Computed values

PdPt5 (Cmmm, orthorhombic), applied [001]–[100] shear of +3% / MS0 / density of states within about 0.2 eV of the Fermi level: 1.611 states/eV per atom / energy relative to the unstrained cell: 2.907 meV/atom / shear stress: 2.253 GPa
Cu2PdCoN (P4/mmm, tetragonal), biaxial ε∥ = -1.5%, (001) plane / PBEsol (remark: doubtful) / density of states within about 0.2 eV of the Fermi level: 0.682 states/eV per atom / energy relative to the unstrained cell: 5.113 meV/atom
PdIrO4 (Cmmm, orthorhombic), biaxial ε∥ = +1.5%, (001) plane / HSE06 / density of states within about 0.2 eV of the Fermi level: 0.119 states/eV per atom / spin polarisation near the Fermi level: -24.93 % / largest spin moment on one atom: 0.599 μB / energy relative to the unstrained cell: 6.070 meV/atom / mean in-plane stress, positive in tension: 6.027 GPa
LaCaSi2 (Cmcm, orthorhombic), at the lattice parameters of BaLaSi2 / HSE06 / density of states within about 0.2 eV of the Fermi level: 0.467 states/eV per atom
AgPd2Ca2 (Immm, orthorhombic) / HSE06 / density of states within about 0.2 eV of the Fermi level: 0.263 states/eV per atom
Al2PdAg (Fm-3m, cubic) / r2SCAN-L / density of states within about 0.2 eV of the Fermi level: 0.206 states/eV per atom
HfVC (Pmn21) / r2SCAN+SOC / density of states within about 0.2 eV of the Fermi level: 0.646 states/eV per atom
WTi (Cmmm, orthorhombic) / SCAN / density of states within about 0.2 eV of the Fermi level: 1.298 states/eV per atom / mean Fermi velocity: 4.298 10⁵ m/s
CaGeO2S (P4mm, tetragonal) / rMS-RPBEl / density of states within about 0.2 eV of the Fermi level: 0.089 states/eV per atom
vanadium disulfide (R-3m, rhombohedral), +1.6% biaxial (0001) strain at constant perpendicular cell length / r2SCAN+rVV10 / density of states within about 0.2 eV of the Fermi level: 0.333 states/eV per atom / mean Fermi velocity: 2.110 10⁵ m/s / spin polarisation near the Fermi level: 34.09 % / largest spin moment on one atom: 1.068 μB
NiRuBaGe2 (I-4m2, tetragonal) / revTPSS / density of states within about 0.2 eV of the Fermi level: 0.333 states/eV per atom
tungsten dioxide (Fm-3m, cubic), biaxial ε∥ = +1%, (001) plane / PBEsol / density of states within about 0.2 eV of the Fermi level: 1.362 states/eV per atom / mean Fermi velocity: 2.052 10⁵ m/s / Drude plasma energy (mean over directions): 4.446 eV / Drude plasma energy (in the basal plane): 4.312 eV / Drude plasma energy (along c): 4.702 eV / resistivity times mean free path, ρλ (mean over directions): 5.993 10⁻¹⁶ Ω m²
TiHf2Al (P4/mmm, tetragonal) / r²SCAN / density of states within about 0.2 eV of the Fermi level: 1.051 states/eV per atom / mean Fermi velocity: 3.209 10⁵ m/s
Nb2W3Ta2 (R-3m, rhombohedral) / r²SCAN / density of states within about 0.2 eV of the Fermi level: 0.847 states/eV per atom
SnSi2 (Imma, orthorhombic), under an applied pressure of 1 GPa / r²SCAN / density of states within about 0.2 eV of the Fermi level: 0.083 states/eV per atom
W2Ru (Cmmm) / MS2 / density of states within about 0.2 eV of the Fermi level: 0.785 states/eV per atom
AgPdCa2P2 (P-6m2, hexagonal), at the lattice parameters of Ca2PdCuP2 / MS1 / density of states within about 0.2 eV of the Fermi level: 0.153 states/eV per atom
Sr2SiAl7 (P-4m2) / HSE06 / density of states within about 0.2 eV of the Fermi level: 0.238 states/eV per atom
GaY3N (Pm-3m, cubic), +0.8% [001] uniaxial strain / r²SCAN / density of states within about 0.2 eV of the Fermi level: 0.370 states/eV per atom / Drude plasma energy (mean over directions): 3.242 eV / Drude plasma energy (in the basal plane): 3.223 eV / Drude plasma energy (along c): 3.279 eV / resistivity times mean free path, ρλ (mean over directions): 22.46 10⁻¹⁶ Ω m² / resistivity times mean free path, ρλ (in the basal plane): 22.70 10⁻¹⁶ Ω m²
In2CuPd (Fm-3m, cubic) / LDA / density of states within about 0.2 eV of the Fermi level: 0.230 states/eV per atom / mean Fermi velocity: 11.97 10⁵ m/s
cobalt monosilicide (Pnma, orthorhombic) / r2SCAN-L / density of states within about 0.2 eV of the Fermi level: 0.532 states/eV per atom
Si5C (P3m1, trigonal), at the lattice parameters of Ge5C / r2SCAN+rVV10 / density of states within about 0.2 eV of the Fermi level: 0.050 states/eV per atom
1T-niobium ditelluride (P-3m1, trigonal), +1.5% [11-20] uniaxial strain / r2SCAN+rVV10 / density of states within about 0.2 eV of the Fermi level: 0.641 states/eV per atom / mean Fermi velocity: 4.447 10⁵ m/s / energy relative to the unstrained cell: 1.840 meV/atom / uniaxial stress, positive in tension: 1.419 GPa
ordered Zr0.5Ti0.5Te2 (C2/m, monoclinic), under an applied pressure of 3 GPa / HSE06+D3(BJ) / density of states within about 0.2 eV of the Fermi level: 0.230 states/eV per atom